Calculated properties

Formula; Symmetry; System; Theory; Remark; Result
first transition state in the aqueous oxidation of the Si-Si bond of Si(SiH3)(PH2)(OH)-SiH3 (a cluster model of silicon with phosphorus) by peracetic acid; -; "3 further explicit waters, etchant at 1 mol/L, multistep oxidation; at this point: Si-O forms and H transfer"; B3LYP-D4/C-PCM; -; "Si-Si distance (bond to the leaving group) 2.355 Å; magnitude of the imaginary frequency 294 cm-1; Si-O distance (forming bond) 2.208 Å; angle between the forming bond and the bond to the leaving group 82 degrees"
dissociation of H from adsorbed BHOC(CH3)(CHC(CH3)(O)), leaving BOC(CH3)(CHC(CH3)(O))* with H* also adsorbed, at Rh(211); -; -; rev-vdW-DF2; "not checked against measurements; a bond is so stretched that an adsorbate may be little more than its pieces"; reaction energy (each species adsorbed separately) -0.85 eV
the gas-phase dissociation RuOF3⁺ → RuOF2 + F⁺; -; -; ωB97M-V//ωB97X-D3(BJ); not checked against measurements; dissociation energy at 0 K 9.21 eV
reaction of adsorbed NH with adsorbed O to give adsorbed OH and adsorbed N on the Si-terminated (112) surface of tetragonal MoSi2; -; -; rev-vdW-DF2; this method missed its lab check; activation barrier from the separately adsorbed reactants 0.71 eV
cubic SrTiO3; Pm-3m; Sn on Ti's site; HSE06; this charge state isn't settled; "distance from the Sn atom to its nearest neighbour, O (charge 0) 2.02 Å; displacement of the Sn atom from the lattice site (charge 0) 0.00 Å"
4-layer MoS2 homostructure with AbA CaC AcA CbC interlayer registry; -; stacking listed bottom to top, anions in uppercase; r2SCAN+rVV10; not checked against measurements; "valence band maximum relative to the vacuum above (at Γ) -5.591 eV; share of the valence band maximum on layer 1 from the bottom 12 %; share of the valence band maximum on layer 2 from the bottom 38 %; share of the valence band maximum on layer 3 from the bottom 38 %; share of the valence band maximum on layer 4 from the bottom 12 %; conduction band minimum relative to the vacuum above (at K) -4.442 eV"
wurtzite GaN with Sc on 45.8% of the cation sites; -; stress-free, one quasi-random Ga26Sc22N48 cell; r²SCAN; not checked against measurements; "static permittivity perpendicular to c (at fixed strain) 11.03; static permittivity along c (at fixed strain) 14.30"
clean W(110) surface; -; "Mo(CO)6 adsorbed on a full inhibitor layer of acetylacetone (enol) (bound by Hacac → C5H7O2* + ½ H2; 2.7 per nm²), 1.48 nm² slab cell, gas phase at 10 Pa"; transition-state theory on rev-vdW-DF2//r2SCAN+rVV10; "not checked against measurements; with estimated vibrations"; log10 of the equilibrium fractional coverage by the intact molecule, ignoring reactions (250 °C) -10.3
formation of Al(CH3CH(CH2)CH3)* and (Cp)* from Al(CH3CH(CH2)CH3)(Cp)* on NiAl(110) with a terminating layer of Al and Ni atoms; -; -; harmonic transition-state theory on RPBE//rev-vdW-DF2; the saddle is mainly another motion than the bond's breaking; "log10 of the forward rate constant in s⁻¹ (200 °C) 7.2; log10 of the forward rate constant in s⁻¹ (300 °C) 8.0; log10 of the forward rate constant in s⁻¹ (400 °C) 8.6; log10 of the backward rate constant in s⁻¹ (300 °C, per site at unit coverages) 9.1"
x = 1.75 composition of a-SiOₓ modeled by Si40O70; -; reaction Si-O + NH3 → Si-NH2 + H-O of one molecule with one Si-O bond, at a typical Si–O–Si linkage of 142°, breaking bond 1.61 Å, target Si bonded to 4 O, leaving O to 2 Si; rev-vdW-DF2 on r2SCAN+rVV10 geometries; "the same calculation in r2SCAN+rVV10 missed its lab check on reaction energies; the glass is a bond-switching model"; reaction energy (from the free gas and the empty glass, negative if favourable) 1.23 eV
(Al + F)-doped rutile TiO2 (8-f.u. cell, 1 Ti replaced with Al, 1 O replaced with F); -; lowest-energy config. found, (001) film, ε_biaxial = -2%, SG Cm, ideal rutile axes a ≤ b; PBEsol on r2SCAN+rVV10 geometries; not checked against measurements; "mean Born effective charge of O along a -2.92 e; mean Born effective charge of O along b -2.92 e; mean Born effective charge of O along c -3.35 e; mean Born effective charge of F along a -1.63 e; mean Born effective charge of F along b -1.63 e; mean Born effective charge of F along c -1.68 e"
bimolecular surface step ScBr2(ad) + Al(CH3CH(CH2)CH3)3Br(ad) → Sc(CH3CH(CH2)CH3)Br2(ad) + Al(CH3CH(CH2)CH3)2Br(ad) on the Al/Sc-terminated (111) facet of Al3Sc; -; -; rev-vdW-DF2; "this method missed its lab check; the saddle is only one stage's, and another may be higher; DFT didn't follow the whole path"; activation barrier from the separately adsorbed reactants 0.63 eV